ZnIn2TeS3 (P2/m, no. 10)
functional: r2SCAN+rVV10
ρ_calc: 4.85 g/cm^3
ΔE vs. competing phases: 44 meV atom⁻¹
cohesive energy Ec: 3.38 eV atom⁻¹

NaAgZn4Sc2O8 (P6_3/mmc, no. 194)
functional: r2SCAN meta-GGA
ρ_calc: 5.17 g/cm^3
ΔE vs. competing phases: 3 meV atom⁻¹
cohesive energy Ec: 4.76 eV atom⁻¹

AuGa2Te4 (R-3m, no. 166)
functional: optB86b-vdW
ρ_calc: 6.98 g/cm^3
ΔE vs. competing phases: 109 meV atom⁻¹
electronic DOS g(EF): 0.71 per eV per atom

TlAlSi2O6 (I4_1/a, no. 88)
functional: r2SCAN meta-GGA
ρ_calc: 4.23 g/cm^3
ΔE vs. competing phases: 2 meV atom⁻¹
cohesive energy Ec: 6.02 eV atom⁻¹